{"compound": "Ge3P4", "space_group": "P31c", "method": "MACE-MPA-0 (machine-learned potential)", "mean atomic volume [Å³ per atom]": 22.2}
{"compound": "AgCoO2", "space_group": "P4/mmm, no. 123", "method": "BLYP", "remark": "not the ground state", "mean atomic volume [Å³ per atom]": 11.9}
{"compound": "Si7C", "space_group": "P-43m", "method": "PET-OMat-S (machine-learned potential)", "mean atomic volume [Å³ per atom]": 17.5}
{"compound": "YInN2", "space_group": "R-3m, no. 166", "method": "LDA", "mean atomic volume [Å³ per atom]": 13.0}